According to DD-PBE0 on HSE06 geometries, the v_O–Si_Al center in α-alumina (charge 0, spin 1/2, about C1 symmetry, nucleus: Al with 5 O at 1.87 to 2.05 Å, 3.11 Å from the atom with the most spin) (remark: this charge is never the stable one) has a quadrupole coupling constant CQ(²⁷Al) of 5.09 MHz and a Voronoi atomic spin population ρ of 0.221 electrons.
According to r2SCAN, the P21/c monoclinic phase of HfO2 with Sc dopants on 12.5% of cation sites and Nb co-dopants on 12.5% (cell and ions relaxed to zero stress, single Hf24Sc4Nb4O64 SQS cell) (remark: not checked against measurements) has an orientationally averaged ε∞ of 4.77.
At the rev-vdW-DF2 level, CH2C(C)CCH adsorbed on Ru/Si-terminated CsCl-type RuSi(110) shows a Bader charge on the adsorbate (net) of -2.49 e, a work-function difference between the surface with and without the adsorbate, one adsorbate per 0.97 nm² of -0.56 eV and a largest harmonic frequency of the adsorbed species of 3136 cm-1.
According to rev-vdW-DF2, parallel-stacked bilayer MoSe2 along the AbA BcB → AbA CaC sliding path (biaxial strain of -4%, stacking sequence read from the bottom up, capital letters denote anions) (remark: not checked against measurements) has a lattice parameter fixed to that of the isolated monolayer at the same strain of 3.162 angstrom, a change in the electrostatic potential step (top vacuum minus bottom vacuum) of 75.9 mV, a half the magnitude of the change in 2D out-of-plane polarization on switching of 0.336 pC/m, a 2D elastic coefficient C11 for an individual layer of 157.4 N/m and a 2D elastic coefficient C12 for an individual layer of 31.5 N/m.
According to r2SCAN, a Zn atom (bonded to 4 O; 3.96 Å from the defect) at an O vacancy holding one H (charge -1; as H on metal; the missing O was bonded to 2 In and 2 Zn; nearest metals In at 1.3 Å, In at 1.7 Å, In at 2.8 Å, Zn at 3.8 Å and Ga at 3.8 Å) in amorphous 3:1:2 indium-gallium-zinc oxide (remark: such values missed their lab check; a learned potential made the glass; metals trap two of the electrons, and in HSE06 such forms are almost never as stable as charge +1) has a ⁶⁷Zn quadrupole coupling constant (C_Q) of 30.3 MHz and a quadrupole asymmetry parameter η of 0.86.
At the rev-vdW-DF2 level, the AbA-CaC stacking configuration of an R-type MoSe2-on-WSe2 bilayer (site letters run upward, anions uppercase, layers constrained to equal in-plane lattice constants, doped between two symmetric gate electrodes, Fermi statistics at 300 K, nuclei fixed) (remark: not checked against measurements) shows a fraction of carriers in layer 1 from the bottom at a hole density of 3×10¹³ cm⁻² of 0.64, a fraction of carriers in layer 2 from the bottom at a hole density of 3×10¹³ cm⁻² of 0.36, a fraction of carriers in layer 1 from the bottom at a hole density of 1×10¹³ cm⁻² of 0.65, a fraction of carriers in layer 2 from the bottom at a hole density of 1×10¹³ cm⁻² of 0.35, a fraction of carriers in layer 1 from the bottom at a hole density of 0.3×10¹³ cm⁻² of 0.66 and a fraction of carriers in layer 2 from the bottom at a hole density of 0.3×10¹³ cm⁻² of 0.34.
According to HSE06-D3(BJ)//r2SCAN+rVV10, the reaction Ti* + 4 F* + 3 Hacac(g) → Ti vacancy + TiF(acac)3(g) + 3 HF(g) at a top Ti atom (originally bonded to 4 O and 2 F) on fluorinated anatase TiO2(101), with 10.3 F per nm² (cell area 1.16 nm²) (remark: r2SCAN+rVV10 missed its lab check on which materials etch) has an overall reaction energy, normalised to the number of atoms removed of 4.50 eV.
According to optB88-vdW//rev-vdW-DF2, the reaction HCN* → CH* + N* on Al/Ir-terminated IrAl(110) (remark: not checked against measurements) has a ΔE of reaction with adsorbates at infinite separation of 0.32 eV.
At the PBEsol ΔSCF on r2SCAN+rVV10 geometries level, a surface O atom (bonded to Zr, and to Zr of the adsorbate; accepting an H bond from O; 0.4 Å above the adsorbate-free surface's top heavy atom) beside the adsorbed product of the step O-H* + Zr(NMe2)4 → O-Zr(NMe2)3* + HNMe2 on OH-terminated m-ZrO2(-111) (4.5 bridging OH nm⁻²) (0.75 nm⁻² coverage) (remark: its lab check passed, but had no case like this; the product may have lower forms) shows an O 1s binding energy (referenced to the vacuum level of the adsorbate-free surface, calibrated to one measured line) of 534.58 eV and a ΔBE(O 1s) vs. the substrate peak of -0.25 eV.
At the binary-encounter-Bethe (BEB) theory on Hartree-Fock orbitals with an ωB97M-V threshold level, gaseous Ru(CNMe) (name: (methyl isocyanide)ruthenium) (remark: not checked against measurements; Hartree-Fock's electronic state may differ from DFT's) shows a total electron-impact ionization cross section at the peak of 14.4 Å² and an electron ionization (EI) cross-section peak energy of 70 eV.
At the B2GP-PLYP-D3(BJ)//ωB97X-D3(BJ) level, dissociative electron capture by Cr(OH) in the gas phase to form Cr⁻ and OH (remark: not checked against measurements) shows a thermodynamic energy threshold E_thr at 0 K of 3.08 eV.
According to scalar-relativistic MP2, an isolated system of one neutral lithium atom and one neutral tungsten atom (state: lowest found, energy reference: free atoms) (remark: not checked against measurements) has an interaction energy at a separation of 0.4 Å of 694.0 eV, an interaction energy at a separation of 0.45 Å of 497.3 eV, an interaction energy at a separation of 0.5 Å of 362.9 eV and an interaction energy at a separation of 0.6 Å of 203.9 eV.
According to rev-vdW-DF2 on r2SCAN+rVV10 geometries, one Re atom adsorbed on freestanding graphene with an SW defect (remark: not checked against measurements) has a barrier to cross the sheet from its landing position of 3.09 eV.
At the r2SCAN with semicore states level, a Ga atom (bonded to 4 O at 1.81 to 1.91 Å) (the highest in coupling of 3 such) in low-density amorphous structure of InGaZnO4 at 4.75 grams per cubic centimetre (sample 6, generated by quenching, no defect introduced) (remark: such values missed their lab check; a learned potential made the glass) shows a ⁷¹Ga quadrupolar coupling constant C_Q of 19.5 MHz.
According to optB88-vdW//rev-vdW-DF2, the reaction SiF2* → SiF* + F* on Ni/Si-terminated NiSi(010) (axes b < a < c) (remark: the same calculation in rev-vdW-DF2 missed its lab check) has an ETS − EIS, with the adsorbed reactant as initial state of 0.24 eV and an ETS relative to the gas-phase reactant of -1.91 eV.
According to r2SCAN, I_Ru in Ru (ruthenium) (P6_3/mmc) has a defect relaxation volume (216-site supercell) of 7.7 Å^3, a d_min(defect–Ru) of 2.72 angstrom and a QTAIM charge of the I defect atom of 0.02 e.
At the transition-state theory on r2SCAN+rVV10 level, the reaction Zr(NMe2)4 → ZrC8H24N4(H)* (in which the surface's O-H bond parts, with what it took from the surface in brackets; Zr(NMe2)4 = tetrakis(dimethylamido)zirconium) on amorphous HfO2 with 6.7 OH per nm² (1.19 nm² cell, gas at 10 Pa) (remark: this method missed its lab check on sticking probabilities; from a constrained structure, not a true saddle; one patch of a glass that a learned potential made; with estimated vibrations) shows a log10 of the back-reaction rate constant in s⁻¹ at 250 °C of 7.0 and a log10(forward TOF / s⁻¹) at 250 °C, without the back reaction of 4.1.
At the r2SCAN + transition-state theory with a kT/h prefactor level, a Ga dangling bond (backed by two As and one O) near the interface of Al2O3 on Ga-terminated GaAs(001) (0.8 Å into the GaAs from interface 1, the upper cation-terminated (001) face of GaAs against Al2O3, total charge -1, reaction: Ga-H + H in a bond of the channel → bare Ga + H2) (remark: one path at one site in one model; the H2 is bound to the site; an end point may not be fully relaxed; the path dips below its start; not checked against measurements) shows a log10 of the ZPE-corrected forward rate constant in s⁻¹ at 125 °C of 0.1 and a log10 of the ZPE-corrected forward rate constant in s⁻¹ at 400 °C of 5.6.
According to LDA, the midpoint structure between the AbbA BccB and AbbA CaaC registries of R-stacked bilayer InSe (biaxial strain of -1%, stacking sequence read from the bottom up, capital letters denote anions) (remark: not checked against measurements) has an energy referenced to the AbbA BccB configuration of 19.50 meV per unit cell and a vertical distance between the nearest atomic planes of adjacent layers of 3.048 angstrom.
According to r2SCAN+rVV10//rev-vdW-DF2, the elementary step Al(CH3)Cl2* + * → AlCl2* + CH3* on W(110) (remark: this method puts whole depositions too far uphill; a pose with a barely broken bond is lower) has a ΔE of reaction with adsorbates at infinite separation of -0.25 eV.
At the transition-state theory with Eckart tunneling on r2SCAN-D4//ωB97X-D3(BJ) level, the protolytic cleavage of a ligand from Zn(C2H5)2 by (CH3)2NNH2 yielding Zn(CH3N(CH3)NH)(C2H5) and C2H6 in the gas phase (remark: the same calculation in ωB97M-V missed its lab check on rates) shows a log10(k∞/cm³ molecule⁻¹ s⁻¹) at 100 °C of -24.8, a log10(k∞/cm³ molecule⁻¹ s⁻¹) at 200 °C of -23.0, a log10(k∞/cm³ molecule⁻¹ s⁻¹) at 300 °C of -21.7 and a log10(k∞/cm³ molecule⁻¹ s⁻¹) at 400 °C of -20.8.
According to ωB97M-V/SMD//B3LYP-D4, the first transition state in the aqueous cleavage of the Ge-O bond of Ge(OH)2F-OSiH3 (a cluster model of SiGe's oxide) by H3PO4 (3 further explicit waters, etchant at 1 mol/L, associative path; at this point: Ge-O forms) has a Ge–O(leaving group) Wiberg bond index of 0.73, an IAO atomic charge at the Ge centre of 1.84 e, an IAO charge on the leaving O of -0.96 e and a Wiberg bond order of the Ge–O bond being formed of 0.11.
At the ωB97X-D3(BJ) level, gaseous PCl5⁻ (doublet, anion of: phosphorus pentachloride) shows a shortest center-to-ligand P-Cl distance of 2.047 angstrom, a center-to-ligand d_max(P–Cl) of 2.213 angstrom, a smallest Cl–P–Cl valence angle of 89 ° and a widest angle at phosphorus between two P–Cl bonds of 169 °.
At the rev-vdW-DF2//r2SCAN+rVV10 level, H2 adsorbed on a full inhibitor layer of HCOOH (bound by HCOOH + NH2* → CHO2* + NH3; 4.3 per nm²) on amorphous Si3N4, surface groups: 4.3 NH2/nm² + 4.3 NH/nm² (supercell area of 1.16 nm²) (remark: r2SCAN+rVV10 missed its lab check on layers' densities and losses; one patch of a glass that a learned potential made; the slab has a lower form) shows a molecular ΔE_ads (negative for binding) of -0.10 eV.